{"compound": "WO3", "space_group": "P212121", "system": "(100) surface, on: cation", "method": "r²SCAN+U", "energy of adsorption of H2O at a metal or metalloid ion site [eV]": -1.26, "energy of adsorption of NH3 at a metal or metalloid ion site [eV]": -1.66, "cation-site adsorption energy of H2O relative to that of NH3 [eV]": 0.40}
{"compound": "orthorhombic Nb6Si5(001)", "space_group": "Ibam", "method": "r2SCAN", "remark": "on (001), next to Nb", "r2SCAN H2O* dissociation barrier [eV]": 0.45, "EFS(H2O dissociation, adjacent fragments, r²SCAN) [eV]": -2.25, "r2SCAN saddle-point energy for H2O dissociation [eV]": -0.59}
{"compound": "monoclinic AsS2", "space_group": "P21", "method": "r²SCAN+rVV10", "net magnetization [μB/atom]": 0.0}
{"compound": "rhombohedral Pd3Se8(11-20)", "space_group": "R-3", "method": "r2SCAN", "specific surface energy [J/m2]": 0.4}
{"compound": "orthorhombic CaMgO2 (calcium magnesium oxide)", "space_group": "Pmmn", "method": "HSE06", "computed smallest direct band-gap energy Eg,dir [eV]": 5.95}
{"compound": "monoclinic Li2IrO3 (lithium iridate)", "space_group": "P21/m", "method": "r2SCAN", "atomic volume [Å^3/atom]": 9}
{"compound": "Ti3SeS", "space_group": "P4/nmm", "method": "r²SCAN+D4", "computed band gap [eV]": 0.0}
{"compound": "rhombohedral Cs2InRhTe2Se2", "space_group": "R-3m", "system": "elements: metals", "method": "r²SCAN+rVV10", "energy cost of the most favourable interchange of two atoms of different species [eV]": 2.66}
{"compound": "orthorhombic KLaCu2Sb2S6", "space_group": "Pmn21", "method": "an optimally tuned hybrid (PBE-based)", "tuned fraction of short-range exact exchange [%]": 21.4, "position variance ⟨r²⟩ − ⟨r⟩² of the tuning Wannier function [Å²]": 2.52}
{"compound": "hexagonal AlHf4N3", "space_group": "P63/mmc", "method": "r2SCAN", "formation energy per atom [eV/atom]": -1.5}
{"compound": "RbSr2NF2", "space_group": "P-3m1", "method": "r²SCAN+rVV10", "shear modulus μ [GPa]": 31, "elastic modulus [GPa]": 77}
{"compound": "triclinic Sr24MnNbW6N32", "space_group": "P1", "method": "r²SCANh", "atomic volume [Å^3/atom]": 19}
{"compound": "tetragonal Ni6InTe2", "space_group": "I4mm", "method": "r2SCAN", "remark": "the magnetic order is undecided", "net magnetization [μB/atom]": 0.0}
{"compound": "cubic barium calcium tungstate(111)", "method": "r2SCAN", "specific surface energy [J/m2]": 1.2}
{"compound": "cubic Sc7Co12Ni5", "space_group": "P-43m", "method": "r2SCAN", "shear modulus μ [GPa]": 38, "elastic modulus [GPa]": 104}
{"compound": "orthorhombic ScMn2B4", "space_group": "Immm", "method": "r2SCAN", "formation energy per atom [eV/atom]": -0.6}
{"compound": "rhombohedral La3AsSe3", "space_group": "R3c", "method": "HSE06", "computed smallest direct band-gap energy Eg,dir [eV]": 1.43, "computed band gap in the presence of spin-orbit coupling [eV]": 1.35}
{"compound": "rhombohedral CsY3Te4", "space_group": "R-3m", "method": "r²SCAN+rVV10", "formation energy per atom [eV/atom]": -1.6}
{"compound": "triclinic Mg4ZnO5", "space_group": "P-1", "method": "r2SCAN", "mass per unit volume [g/cm3]": 4.30, "energy relative to competing phases [meV/atom]": 18, "E_coh [eV/atom]": 4.94}
{"compound": "tetragonal RbLiO", "space_group": "P4/nmm", "method": "r²SCAN+rVV10", "incompressibility [GPa]": 32}
{"compound": "Zr6Si11", "space_group": "Amm2", "method": "r2SCAN", "mass per unit volume [g/cm3]": 4.76, "energy relative to competing phases [meV/atom]": 145, "E_coh [eV/atom]": 5.58, "Fermi-level density of states [per eV per atom]": 0.34}
{"compound": "monoclinic TiSi39C40", "space_group": "Pm", "method": "OFR2", "mass per unit volume [g/cm3]": 3.21}
{"compound": "BaPbScTaO6", "space_group": "R3m", "method": "r2SCAN", "net magnetization [μB/atom]": 0.0}
{"compound": "tetragonal Li2CuGa4(112)", "space_group": "P4/mmm", "method": "r2SCAN", "work function φ [eV]": 3.8}
{"compound": "Y2O2(SO4)", "space_group": "C2/c", "method": "HSE06", "computed smallest direct band-gap energy Eg,dir [eV]": 7.07, "computed band gap in the presence of spin-orbit coupling [eV]": 7.00}
{"compound": "tetragonal CaMgSi (calcium magnesium silicide)", "space_group": "P4/nmm", "method": "r2SCAN", "net magnetization [μB/atom]": 0.0}
{"compound": "Mg11InSe4S8", "space_group": "P1", "method": "r²SCANh", "formation energy per atom [eV/atom]": -1.5}
{"compound": "monoclinic RbLi2Bi3Se3S3", "space_group": "C2/m", "method": "r²SCAN+rVV10", "atomic volume [Å^3/atom]": 27}
{"compound": "cubic Ni5Cu2Zn6(111)", "space_group": "I-43m", "system": "NM calculation", "method": "r2SCAN", "specific surface energy [J/m2]": 1.7}
{"compound": "hexagonal HoErTaB6", "space_group": "P-6m2", "method": "r²SCAN+rVV10", "atomic volume [Å^3/atom]": 11}
{"compound": "monoclinic WMn4Pb4", "space_group": "C2/m", "method": "r2SCAN", "mass per unit volume [g/cm3]": 10.20, "energy relative to competing phases [meV/atom]": 265, "E_coh [eV/atom]": 3.31, "Fermi-level density of states [per eV per atom]": 0.52}
{"compound": "orthorhombic BaIrGa4(102)", "space_group": "Pmma", "method": "r2SCAN", "remark": "perhaps lowered by a distortion", "specific surface energy [J/m2]": 0.9}